First-principles data

Formula & Space group & Case & Functional & Remark & Result \\
\hline
orthorhombic GeS & Pnma & sheet, 1 layer & rev-vdW-DF2 & - & cleaving energy 0.51 J/m^2 \\
hexagonal Mg₄AsCl₅ & No. 189 & - & GGA-PBEsol & - & cell volume per atom 24.9 Å3/atom \\
monoclinic K₂ZnCdO₃ & No. 4 & - & GGA-PBEsol & - & calculated bandgap 0.98 eV \\
tetragonal TaSTe & No. 119 & - & GGA-PBEsol & - & heat of formation -0.70 eV per atom \\
In3Al2GaN6 & Cm & - & PBE+D3(BJ) & - & heat of formation -0.64 eV per atom \\
trigonal ZrSeTe & No. 164 & atomically thin sheet, 3 layers & LDA (VWN) & - & density of electronic states g(E) within roughly 0.2 eV on either side of the Fermi level 0.264 states/eV per atom \\
ferroelectric LiTaO₃ & No. 161 & N at the O position (N_O), 16.7% N & r²SCAN & - & total spin magnetic moment of the cell 1 μ_B; largest single-site spin moment (m_max) 0.291 μ_B \\
hexagonal Ti₂Ga & No. 194 & Sn at the Ga position (Sn_Ga), 1 in 12 & GGA-PBE & - & substitution energy E_sub 0.30 eV \\
orthorhombic HfZrN & No. 31 & - & GGA-PBEsol & - & density of electronic states g(E) within roughly 0.4 eV on either side of the Fermi level 0.464 states/eV per atom \\
rhombohedral Sc₃InO₆ & No. 146 & - & GGA-PBE & - & K0 168 GPa \\
monoclinic ordered Sn₀.₅Si₃.₅GeC₃ & No. 6 & Fe at the Si position (Fe_Si) (site 6 of 7), 14.3% Fe & GGA-PBEsol & - & unit cell dimension a 5.815 Å; unit-cell parameter b 3.174 Å; lattice parameter c 11.34 Å; ⟨d⟩ from the doped site to its 2 NNs 1.930 Å; change in cell volume per atom -1.883 % \\
orthorhombic Sb₂AsClBr₂ & No. 31 & atomically thin sheet, 1 layer & HSE06@PBE & doubtful: the cell's symmetry or starting geometry may have kept it from a lower structure & calculated lowest direct bandgap 0.754 eV \\